crystal & space group & system & observed & theory & remark & calculated band-gap energy [eV] \\
\hline
orthorhombic Al$_5$Ti$_3$ & Pmmm, no. 47 & - & - & SCAN & - & 0.00 \\
PtRhB2 & I-4m2 & at 4.5 GPa & - & rev-vdW-DF2 & - & 0.00 \\
SnRhNb half-Heusler & - & -0.75% uniaxial deformation along [111] & - & hybrid DFT (HSE06) & - & 1.33 \\
monoclinic ZrS$_2$Br$_2$ & C2/m, no. 12 & +2% isotropic strain within the (001) plane & - & r2SCAN+D3(BJ) & - & 1.68 \\
monoclinic OsSbS & P2$_1$/c, no. 14 & using the FeSbS cell parameters & unstrained OsSbS (P21/c): band gap = 1.2 eV (thermal gap, from data above 700 K, resistivity vs temperature) & hybrid DFT (HSE06) & - & 2.14 \\
tetragonal Pt$_4$Ir & I4/m, no. 87 & -2% uniaxial deformation along [110] & - & hybrid DFT (HSE06) & - & 0.00 \\
tetragonal PdCu$_2$Cr & P4/mmm, no. 123 & using the CrPt$_2$Pd cell parameters & - & r2SCAN+rVV10 & - & 0.00 \\
monoclinic Si$_2$S$_3$O & C2, no. 5 & - & - & DD-r2SCANH & - & 5.42 \\
half-Heusler LuNiSb & F-43m & - & - & TPSSh & - & 0.42 \\
rhombohedral Ga$_5$PAsSb$_3$ & R3m, no. 160 & - & - & HSE12+SOC & doubtful: so small a gap may close between the k-points & 0.07 \\
orthorhombic ZnTi$_2$Ge$_3$ & Amm2, no. 38 & -1% isotropic strain within the (100) plane & - & hybrid DFT (HSE06) & - & 0.00 \\
GaAl4As2P3 & I-4m2 & - & - & PBE0 & - & 2.77 \\
monoclinic Ga$_3$AlP$_2$Sb$_2$ & C2, no. 5 & (100)-plane biaxial strain: -3%, cell clamped out of plane & - & CAM-B3LYP & - & 4.19 \\
tetragonal NiTi$_2$Si & P4/mmm, no. 123 & - & - & hybrid DFT (HSE06) & - & 0.00 \\
trigonal Pb$_2$Cd$_4$SSe$_5$ & P3m1, no. 156 & using the Cd$_4$Hg$_2$SSe$_5$ cell parameters & - & DFT (PBEsol) & - & 0.52 \\
trigonal AlYO$_3$ & P3m1, no. 156 & (0001)-plane biaxial strain: -3%, cell clamped out of plane & - & DD-r2SCANH & - & 6.18 \\
MgO & R3m & - & MgO (phase not stated): band gap = 7.8 eV (bulk value, approximate) & DFT (r2SCAN) & - & 4.29 \\
monoclinic In$_2$Sb$_2$Te$_3$Se$_3$ & Pm, no. 6 & - & - & HISS & - & 0.59 \\
tetragonal PtCuTiMg & I$\bar{4}$m2, no. 119 & using the MgTiIrPt cell parameters & - & HISS & - & 0.00 \\
Al6C3TeS2 & C2 & - & - & hybrid DFT (HSE06) & - & 0.59 \\
tetragonal GaPt$_2$CaSi & I4mm, no. 107 & - & - & DFT (r2SCAN) & - & 0.00 \\
GaAlPSb & P3m1 & - & - & hybrid DFT (HSE06) & - & 0.88 \\
T′-CuLa$_2$O$_4$ & I4/mmm, no. 139 & -2.25% isotropic strain within the (100) plane & - & MS1 & - & 0.00 \\
tetragonal Cu$_2$LuLaO$_2$Se$_2$ & P4mm, no. 99 & -2% isotropic strain within the (100) plane & - & hybrid DFT (HSE06) & - & 2.10 \\
trigonal TaSnTiSe$_6$ & P3m1, no. 156 & +1% isotropic strain within the (10$\bar{1}$0) plane & - & HSE06+D3(BJ) & - & 0.00 \\
tetragonal GaCuPd$_4$P & P4/mmm, no. 123 & - & - & DFT (PBEsol) & - & 0.00 \\
ZrTi3C2 & Pm & - & - & WC & - & 0.00 \\
TiSiC2 & R3m & at 4.5 GPa & - & r2SCANh & - & 2.12 \\
ZrRuN & P4/nmm & - & - & BLYP & - & 0.00 \\
orthorhombic Al$_3$AgPtRu & Amm2, no. 38 & using the RuPtCuAl$_3$ cell parameters & - & DFT (r2SCAN) & - & 0.00 \\
orthorhombic V$_2$TiSi$_6$ & C222, no. 21 & - & - & hybrid DFT (HSE06) & - & 0.00 \\
K2Te & Cmcm & - & - & DFT (r2SCAN) & - & 1.67 \\